DFT results

At the r²SCAN-D4/SMD//B3LYP-D4 level, the SiF2–NH linkage (Si–N) in the cyclic silicon nitride cluster SiF2NH(SiH2NH)3 cleaved by HF together with H3O⁺ in aqueous solution (extra explicit H2O: 3, etchant: 1 mol/L, preassociated, mechanism: associative) (remark: this method missed its lab check) shows a G(reactant complex) − G(separated reactants) at 25 °C of 22.9 kJ/mol, a Gibbs free energy of the first transition state (Si-F bond formation and 2 H transfers) relative to the separated reactants at 25 °C of 32.2 kJ/mol, a relative Gibbs energy of intermediate 1 (adduct, 25 °C, separated reactants = 0) of -3.8 kJ/mol, a ΔG(IM2) relative to isolated reactants (adduct, T = 25 °C) of -18.5 kJ/mol and a ΔG of the product complex vs. separated reactants (25 °C) of -74.9 kJ/mol.
At the HISS + one-dimensional multiphonon theory with HSE06 coupling level, Tc on Al's site in α-Al2O3 (space group R-3c) (net spin 2 μB at charge 0 and 1 μB at charge -1) (remark: such values missed their lab check badly, and real capture can be far faster) shows an electron capture cross section by direct multiphonon emission at 300 K for the defect in charge state 0 of 7e-24 cm².
According to r²SCAN ΔSCF, a H–Ba defect pair (H_i–Ba_Hf) in baddeleyite-type HfO2 (charge -1, atom: O with 1 H at 0.98 Å, 2 Hf at 2.16 to 2.20 Å, 1 O at 2.56 Å and 1 Ba at 2.61 Å, 1.0 Å from the defect) (remark: such values missed their lab check) has an O 1s BE shift referenced to the same crystallographic site in the pristine host of 1.56 eV, an O 1s BE shift referenced to the mean over O sites in the pristine host of 1.32 eV, an initial-state O 1s binding-energy shift with respect to the corresponding site in the pristine crystal of 0.87 eV and a final-state term of the O 1s CLS (referenced to the equivalent site in the defect-free bulk) of 0.69 eV.
At the r2SCAN meta-GGA level, a S–Pt defect pair (S_Si–Pt_Si) in diamond cubic Si (space group Fd-3m, No. 227) (charge -2, C1 symmetry, atom: the defect's S, with 2 Si as neighbours) shows a largest principal self-force constant with all other atoms frozen of 25.5 eV/Å², an on-site IFC (intermediate axis, other atoms fixed) of 10.0 eV/Å² and an on-site IFC (softest axis, other atoms fixed) of 0.75 eV/Å².
At the rev-vdW-DF2 level, the band of the O-H stretch of OH bonded to Si (one mode per cell) at the reacting site before the step O-SiMe3* + ZnEt2 → O-ZnEt* + SiMe3Et (earlier: SiMe3(NMe2) binds at O-H and loses NMe2 as HNMe2) on α-cristobalite SiO2(101) with 4.9 single silanols per nm² (1.6 nm² cell) (remark: not checked against measurements) shows an IIR per cell (E ⊥ surface) of 29 km/mol.
According to harmonic transition-state theory on optB88-vdW//rev-vdW-DF2, SiH2I2* → SiHI2* + H* on the Si-terminated NbSi2(10-12) surface (remark: the same calculation in rev-vdW-DF2 missed its lab check on barriers; an adsorbate has partly split; the barrier may be far too high, as the top wasn't joined to the reactant; it probably has a faster way to split; no saddle, as the path falls straight to the products; further bonds break past the saddle) has a log₁₀ of the forward rate constant kf (s⁻¹) at 200 °C of 7.9, a log₁₀ of the forward rate constant kf (s⁻¹) at 300 °C of 8.7 and a log₁₀ of the forward rate constant kf (s⁻¹) at 400 °C of 9.3.
According to LAK on r²SCAN geometries, an O atom (bonded to 2 Ga and 1 Zn; 3.02 Å from the defect) at an O vacancy (charge +2; the missing O was bonded to 1 In, 1 Ga and 2 Zn; nearest metals Zn at 1.9 Å, Ga at 2.0 Å, Zn at 2.4 Å, In at 2.5 Å and Ga at 3.2 Å) in InGaZnO4 with an amorphous structure (remark: such values missed their lab check; a learned potential made the glass) has a ¹⁷O quadrupolar coupling constant C_Q of 5.86 MHz.
At the r²SCAN-D4//ωB97X-D3(BJ) level, the gas-phase dissociative ionization e⁻ + IrCp(vtms) → Ir(vtms)⁺ (rearranged) + Cp + 2 e⁻ (vtms: vinyltrimethylsilane) (remark: not checked against measurements) shows a reaction threshold energy from thermochemistry at 0 K of 9.84 eV.